{"compound": "a free-standing (010) film of 6 cation layers cut from polar orthorhombic (Pca21) ZrO2", "system": "polar axis c, at +3% biaxial strain, bare", "method": "one-shot HSE06 on r2SCAN+rVV10 orbitals and geometries", "remark": "not checked against measurements; it may have no barrier to the lower form; only metastable; the k-mesh can miss a band edge", "ionisation potential averaged over the two faces [eV]": 8.16, "mean of the top- and bottom-surface EAs [eV]": 3.12, "computed Eg (counting any surface states) [eV]": 5.04}
{"compound": "a free-standing (100) film of 4 cation layers cut from body-centred tetragonal (P42/mnm) GaN", "system": "indexed on a 5.5 × 5.5 × 3.2 Å cell, bare", "method": "r2SCAN+rVV10", "remark": "not checked against measurements; the k-mesh can miss a band edge", "ionisation potential averaged over the two faces [eV]": 5.82, "mean of the top- and bottom-surface EAs [eV]": 3.57, "computed Eg (counting any surface states) [eV]": 2.26}
{"compound": "Pca2_1 Hf₀.₅Zr₀.₅O₂ (111) slab in vacuum (5 cation layers)", "system": "polar axis c, Hf and Zr in alternate planes, at -3% biaxial strain, with 1 × (OH⁻ added on the positive face and H⁺ added on the negative face) per 43 Å² cell", "method": "one-shot HSE06 on r2SCAN+rVV10 orbitals and geometries", "remark": "this method missed its lab check; sensitive to the arrangement of H; the k-mesh can miss a band edge", "E_vac − E_VBM(bulk) at the positive polar surface [eV]": 7.51, "ionisation potential from the bulk valence band maximum at the negatively polarised face [eV]": 7.44}
{"compound": "a free-standing (100) film of 3 cation layers cut from monoclinic (P21/c) HfO2", "system": "bare", "method": "HSE06 on r2SCAN+rVV10 geometries", "remark": "this method missed its lab check; it may have no barrier to the lower form; only metastable; the k-mesh can miss a band edge", "depth of the bulk valence band maximum below the higher of the two surface vacuum levels [eV]": 8.84, "ionization energy from the bulk VBM at the surface with the lower vacuum level [eV]": 7.64}
{"compound": "theta-Al₂O₃ (100) slab model (space group C2/m, 6 cation layers, no substrate)", "system": "lattice allowed to relax in the film plane, areas evaluated as cut, nothing adsorbed, axes of the 11.8 × 2.9 × 5.6 Å cell", "method": "one-shot HSE06 on r2SCAN+rVV10 orbitals and geometries", "remark": "not checked against measurements; the k-mesh can miss a band edge", "ionisation potential averaged over the two faces [eV]": 8.03, "mean of the top- and bottom-surface EAs [eV]": 1.74, "computed Eg (counting any surface states) [eV]": 6.29}
{"compound": "substrate-free film of 3 cation layers cut parallel to (0001) from a wurtzite-type AlN crystal (P63mc)", "system": "bare, faces named by its polarization as cut", "method": "r2SCAN+rVV10", "remark": "not checked against measurements; the film left that phase as it relaxed, and what it became depends on the search; the k-mesh can miss a band edge", "IP of the P+ surface [eV]": 5.86, "ionisation energy at the polarisation's negative face [eV]": 5.86, "E_vac − E_CBM at the positive polar face [eV]": 1.37, "electron affinity χ of the negatively poled surface [eV]": 1.37, "computed Eg (counting any surface states) [eV]": 4.49}
{"compound": "substrate-free GeO₂ film (tetragonal rutile, P42/mnm) with (101) orientation and 6 layers of cations", "system": "clean film held at -2% biaxial lattice strain", "method": "r2SCAN+rVV10", "remark": "the same calculation in HSE06 missed its lab check; the k-mesh can miss a band edge", "depth of the bulk valence band maximum below the average of the two surface vacuum levels [eV]": 8.06}